Simulation summary

W3Mo5 (space group Im-3m) by r2SCAN meta-GGA => W 5d electron count per atom (filled states) 4.8, DOS-weighted average of E − EF over occupied W 5d states -3.07 eV, Mo 4d electron count per atom (filled states) 5.2, DOS-weighted average of E − EF over occupied Mo 4d states -3.02 eV
YAgGa (space group Imm2) by r2SCAN meta-GGA => Ga 4p electron count per atom (filled states) 2.6, DOS-weighted average of E − EF over occupied Ga 4p states -2.34 eV
C4H4N4Cl2 (space group P21/c) by r2SCAN+rVV10 => C 2p electron count per atom (filled states) 2.0, band center ε_2p − E_VBM of occupied C states -6.41 eV, H 1s electron count per atom (filled states) 0.4, band center ε_1s − E_VBM of occupied H states -7.96 eV, N 2p electron count per atom (filled states) 3.6, band center ε_2p − E_VBM of occupied N states -5.29 eV
Ba2Ga4MgPt3 (space group No. 115) by r2SCAN meta-GGA => Ba 5p electron count per atom (filled states) 5.9, DOS-weighted average of E − EF over occupied Ba 5p states -13.28 eV, Pt 5d electron count per atom (filled states) 9.1, DOS-weighted average of E − EF over occupied Pt 5d states -3.23 eV, Ga 4s electron count per atom (filled states) 1.4, DOS-weighted average of E − EF over occupied Ga 4s states -6.26 eV
CCl2N2SrYb (space group No. 8) by r2SCAN meta-GGA => N 2p electron count per atom (filled states) 4.0, band center ε_2p − E_VBM of occupied N states -6.45 eV, Cl 3p electron count per atom (filled states) 5.6, band center ε_3p − E_VBM of occupied Cl states -6.29 eV
AlCrO8W2 (space group No. 13) by r2SCAN+U => O 2p electron count per atom (filled states) 5.0, band center ε_2p − E_VBM of occupied O states -4.58 eV
AgBiBr6Tl2 (space group No. 14) by r2SCAN+rVV10 => Tl 6s electron count per atom (filled states) 2.0, band center ε_6s − E_VBM of occupied Tl states -3.81 eV, Tl 6p electron count per atom (filled states) 0.8, Ag 4d electron count per atom (filled states) 9.9, band center ε_4d − E_VBM of occupied Ag states -2.45 eV, Bi 6s electron count per atom (filled states) 2.0
ordered Ta0.5Nb0.5C (space group No. 166) by r2SCAN meta-GGA => Ta 5d electron count per atom (filled states) 3.6, Nb 4d electron count per atom (filled states) 3.9, C 2p electron count per atom (filled states) 3.3, DOS-weighted average of E − EF over occupied C 2p states -4.77 eV
Eu4O19Os6 (space group No. 197) by r2SCAN meta-GGA => O 2p electron count per atom (filled states) 4.8, DOS-weighted average of E − EF over occupied O 2p states -4.69 eV
Ca3Ge3Pt2 (space group No. 63) by r2SCAN meta-GGA => Pt 5d electron count per atom (filled states) 9.1, DOS-weighted average of E − EF over occupied Pt 5d states -3.51 eV, Ge 4s electron count per atom (filled states) 1.6, DOS-weighted average of E − EF over occupied Ge 4s states -8.49 eV, Ge 4p electron count per atom (filled states) 3.4, DOS-weighted average of E − EF over occupied Ge 4p states -2.62 eV
PaS4Y (space group No. 12) by r2SCAN+rVV10 => Y 4d electron count per atom (filled states) 1.7, Pa 6d electron count per atom (filled states) 2.7, Pa 5f electron count per atom (filled states) 1.6, band center ε_5f − E_VBM of occupied Pa states -1.34 eV, S 3p electron count per atom (filled states) 4.5, band center ε_3p − E_VBM of occupied S states -1.88 eV
BiLa6Ru3 (space group No. 11) by r2SCAN meta-GGA => Bi 6s electron count per atom (filled states) 1.6, DOS-weighted average of E − EF over occupied Bi 6s states -10.55 eV, Bi 6p electron count per atom (filled states) 3.7, DOS-weighted average of E − EF over occupied Bi 6p states -2.05 eV
SbP2O6 (space group Cmcm) by r2SCAN meta-GGA => Sb 5s electron count per atom (filled states) 1.8, DOS-weighted average of E − EF over occupied Sb 5s states -8.45 eV, Sb 5p electron count per atom (filled states) 1.8, DOS-weighted average of E − EF over occupied Sb 5p states -5.18 eV, P 3p electron count per atom (filled states) 1.0, DOS-weighted average of E − EF over occupied P 3p states -8.02 eV
C16H15N3O2S (space group P-1) by r2SCAN+rVV10 => N 2p electron count per atom (filled states) 3.5, band center ε_2p − E_VBM of occupied N states -4.35 eV, S 3p electron count per atom (filled states) 1.6, band center ε_3p − E_VBM of occupied S states -7.64 eV
Ge3La3Pd (space group No. 44) by r2SCAN meta-GGA => Ge 4s electron count per atom (filled states) 1.4, DOS-weighted average of E − EF over occupied Ge 4s states -8.38 eV, Ge 4p electron count per atom (filled states) 2.9, DOS-weighted average of E − EF over occupied Ge 4p states -2.29 eV
InSn2Te3 (space group No. 71) by r2SCAN+rVV10 => In 5s electron count per atom (filled states) 1.5, DOS-weighted average of E − EF over occupied In 5s states -4.61 eV, In 5p electron count per atom (filled states) 1.6, Sn 5s electron count per atom (filled states) 1.9, DOS-weighted average of E − EF over occupied Sn 5s states -6.39 eV, Sn 5p electron count per atom (filled states) 2.0
NaBa4Sb3O (space group I4/mcm) by r2SCAN+rVV10 => O 2p electron count per atom (filled states) 5.3, band center ε_2p − E_VBM of occupied O states -2.88 eV
GeNbTe (space group No. 129) by r2SCAN+rVV10 => Ge 4s electron count per atom (filled states) 1.2, DOS-weighted average of E − EF over occupied Ge 4s states -9.55 eV, Ge 4p electron count per atom (filled states) 2.7, Nb 4d electron count per atom (filled states) 4.4, DOS-weighted average of E − EF over occupied Nb 4d states -2.81 eV, Te 5s electron count per atom (filled states) 1.8
GaSnBr5 (space group Cc) by r2SCAN+rVV10 => Br 4p electron count per atom (filled states) 5.3, band center ε_4p − E_VBM of occupied Br states -1.87 eV
Cs2GaSb2 (space group Pnma) by r2SCAN+rVV10 => Cs 5p electron count per atom (filled states) 6.0, band center ε_5p − E_VBM of occupied Cs states -9.27 eV, Ga 4s electron count per atom (filled states) 1.2, band center ε_4s − E_VBM of occupied Ga states -6.28 eV, Ga 4p electron count per atom (filled states) 2.1, Sb 5s electron count per atom (filled states) 1.6
CuPd6Ti5 (space group No. 71) by r2SCAN meta-GGA => Ti 3d electron count per atom (filled states) 2.8, DOS-weighted average of E − EF over occupied Ti 3d states -1.98 eV, Pd 4d electron count per atom (filled states) 9.2, DOS-weighted average of E − EF over occupied Pd 4d states -3.87 eV, Cu 3d electron count per atom (filled states) 9.7, DOS-weighted average of E − EF over occupied Cu 3d states -2.86 eV
Cl5CsEu2 (space group No. 140) by r2SCAN+rVV10 => Cl 3p electron count per atom (filled states) 5.5, band center ε_3p − E_VBM of occupied Cl states -5.10 eV
AuFe2Zr5 (space group No. 140) by r2SCAN meta-GGA => Zr 4d electron count per atom (filled states) 3.2, DOS-weighted average of E − EF over occupied Zr 4d states -1.76 eV, Fe 3d electron count per atom (filled states) 6.8, DOS-weighted average of E − EF over occupied Fe 3d states -2.24 eV, Au 5d electron count per atom (filled states) 9.5, DOS-weighted average of E − EF over occupied Au 5d states -5.41 eV
AlLa2Si2 (space group No. 127) by r2SCAN meta-GGA => Si 3p electron count per atom (filled states) 2.8, DOS-weighted average of E − EF over occupied Si 3p states -2.72 eV
Ir2MnY2 (space group No. 71) by r2SCAN meta-GGA => Y 4d electron count per atom (filled states) 2.1, DOS-weighted average of E − EF over occupied Y 4d states -2.69 eV, Mn 3d electron count per atom (filled states) 5.5, DOS-weighted average of E − EF over occupied Mn 3d states -3.18 eV, Ir 5d electron count per atom (filled states) 8.1, DOS-weighted average of E − EF over occupied Ir 5d states -2.78 eV
Ir3ZnB2 (space group Pmma) by r2SCAN meta-GGA => Ir 5d electron count per atom (filled states) 7.9, DOS-weighted average of E − EF over occupied Ir 5d states -3.90 eV, Zn 3d electron count per atom (filled states) 10, DOS-weighted average of E − EF over occupied Zn 3d states -7.46 eV, B 2p electron count per atom (filled states) 2.5, DOS-weighted average of E − EF over occupied B 2p states -5.58 eV
CoF6MgZn (space group No. 163) by r2SCAN+U => Zn 3d electron count per atom (filled states) 10, band center ε_3d − E_VBM of occupied Zn states -3.97 eV, Co 3d electron count per atom (filled states) 7.1, band center ε_3d − E_VBM of occupied Co states -2.01 eV, F 2p electron count per atom (filled states) 5.8, band center ε_2p − E_VBM of occupied F states -3.80 eV
AlCr8Nb3 (space group No. 156) by r2SCAN meta-GGA => Nb 4d electron count per atom (filled states) 4.2, DOS-weighted average of E − EF over occupied Nb 4d states -2.24 eV, Cr 3d electron count per atom (filled states) 5.2, DOS-weighted average of E − EF over occupied Cr 3d states -1.93 eV, Al 3p electron count per atom (filled states) 2.3, DOS-weighted average of E − EF over occupied Al 3p states -3.14 eV
Na2NpPb3Se6 (space group No. 12) by r2SCAN+rVV10 => Pb 6s electron count per atom (filled states) 1.9, band center ε_6s − E_VBM of occupied Pb states -7.09 eV, Pb 6p electron count per atom (filled states) 1.6, Np 6d electron count per atom (filled states) 2.3, Np 5f electron count per atom (filled states) 4.0, band center ε_5f − E_VBM of occupied Np states -0.99 eV
C8H14Cl2Cu2N4S2 (space group P21/c) by r2SCAN+rVV10 => Cu 3d electron count per atom (filled states) 9.7, band center ε_3d − E_VBM of occupied Cu states -1.24 eV, C 2p electron count per atom (filled states) 2.6, band center ε_2p − E_VBM of occupied C states -6.23 eV, N 2p electron count per atom (filled states) 3.6, band center ε_2p − E_VBM of occupied N states -6.60 eV
C22H16Cl2CuN8O8 (space group No. 2) by r2SCAN+rVV10 => Cu 3d electron count per atom (filled states) 9.3, band center ε_3d − E_VBM of occupied Cu states -2.12 eV, C 2p electron count per atom (filled states) 2.7, band center ε_2p − E_VBM of occupied C states -5.32 eV, O 2p electron count per atom (filled states) 4.7, band center ε_2p − E_VBM of occupied O states -3.49 eV
Co3Ni2O8 (space group No. 2) by r2SCAN+U => Ni 3d electron count per atom (filled states) 8.1, DOS-weighted average of E − EF over occupied Ni 3d states -3.27 eV, Co 3d electron count per atom (filled states) 7.0, DOS-weighted average of E − EF over occupied Co 3d states -2.97 eV, O 2p electron count per atom (filled states) 4.9, DOS-weighted average of E − EF over occupied O 2p states -3.63 eV